At the RPBE at r2SCAN's lattice level, a substitutional S atom complexed with interstitial H (S_Si–H_i) in diamond cubic Si (No. 227) (q = +1, C3v) shows a H-Si bond distance at the defect in the 64-site cell with one k-point of 1.539 angstrom and a ⟨d(S–Si)⟩ (defect S, 3 neighbors, 64-site cell, 1 k-point) of 2.336 angstrom.
At the HSE06 level, Ca-Hf co-doped wurtzite AlN with 16.7% Ca and 16.7% Hf on the cation sites (relaxed lattice parameters and positions (zero stress), one Al32Ca8Hf8N48 SQS, no configurational averaging) (remark: the same calculation in r2SCAN+rVV10 missed its lab check) shows an in-plane optical dielectric constant (perpendicular to c) of 4.72 and a high-frequency relative permittivity ε∞ along c of 4.89.
According to r2SCAN+rVV10, vacancy-containing Hf0.5Zr0.5O2, antipolar o-phase (Pbca), 3.12% of O lattice sites unoccupied without compensation (relaxed lattice parameters and positions (zero stress), one Hf16Zr16O62 SQS, no configurational averaging) (remark: not checked against measurements) has a shortest axis of the pseudocubic unit cell of 5.013 angstrom, an intermediate pseudocubic lattice parameter of 5.046 angstrom and a pseudocubic long-axis length of 5.239 angstrom.
At the ωB97X-D3(BJ) level, the transition state for the gas-phase protolysis reaction NbBr5 + HI → NbBr4I + HBr (singlet reaction channel) shows an interatomic distance R(H-Br) of the incipient bond of 1.74 angstrom and a Mayer bond order between the bond-forming H and Br atoms of 0.38.
According to harmonic transition-state theory on r2SCAN+rVV10//rev-vdW-DF2, the reaction MoF5* + BH2* → MoF4* + BH2F* on Mo(110) precovered with 23.2 B per nm² (1.12 nm² cell) (remark: the same calculation in rev-vdW-DF2 missed its lab check on clean surfaces' barriers; an adsorbed state may be short-lived; a ligand has nearly left the adsorbed molecule; a bond is so stretched that an adsorbate may be little more than its pieces; the barrier may be too low, as DFT didn't follow the whole path; only an estimate, as no saddle converged; further bonds break past the saddle) has a log10(k_rev/s⁻¹) at 300 °C, per site at unit coverages of -6.0.
According to rev-vdW-DF2, the SiH–NiSi(010) adsorption system (nickel/silicon surface termination, Miller indices in the b < a < c setting) has a q_Bader(ads) of 0.19 e, a change in work function due to adsorption of one adsorbate per 1.16 nm² of -0.09 eV and a highest harmonic vibrational frequency of the adsorbate of 2072 cm⁻¹.
According to LC-ωPBE-D3(BJ)/SMD//B3LYP-D4, aqueous-phase scission of the scandium–oxygen bond in Sc(OH)2(H2O)-OSc(OH)2(H2O) (a molecular model for Sc2O3) by HF (explicit solvation by 3 further H2O, 1 mol dm⁻³ etchant, mechanism in which the metal first coordinates the new ligand) (remark: this method missed its lab check; includes the metal's uptake of water; the metal may hold too few waters; forms with a further bridge, which can be much lower, were left out) has a G(reactant complex) − G(separated reactants) at 25 °C of -67.6 kJ/mol, a relative Gibbs energy of TS1 (Sc-F formation, 25 °C, separated reactants taken as zero) of -36.8 kJ/mol, a G(first intermediate) − G(separated reactants) at 25 °C (intermediate with the bond intact and a new non-water group on the metal) of -111.0 kJ/mol, a G_rel of the 2nd TS (2 H transfers, T = 25 °C, zero at isolated reactants) of -71.5 kJ/mol, a ΔG of the second intermediate vs. separated reactants (bond intact, new ligand other than H2O on the metal, 25 °C) of -72.1 kJ/mol and a free energy of the third transition state (Sc-O bond breaking) with respect to the isolated reactants at 25 °C of -58.2 kJ/mol.
According to RPBE at r2SCAN's lattice, a C-for-O substitution (C_O) in tetragonal rutile SnO2 (charge +2, C1 symmetry, local vibrational mode: the highest of 3, mainly a stretch of O-C) (remark: its lab check passed, but had no case like this) has a harmonic vibrational frequency of 1362 cm⁻¹.